DFT results

wurtzite GaN [P63mc, hexagonal], boron–nitrogen complex (B_Ga–N_i), charge -1, Cs symmetry, local vibrational mode: the 6th highest of 10, in a phonon gap; r²SCAN; kinetic energy distribution (KED) fraction for one nitrogen atom in the vicinity of the defect 0.02; polar angle θ of the displacement relative to c (defect N) 43 deg